Computed values

* GaSb (gallium antimonide), (110) slab, 8.8 Å film: r2SCAN+D3(BJ) (remark: doubtful: it includes the strain energy of another functional's geometry) surface energy per unit area 0.67 J/m2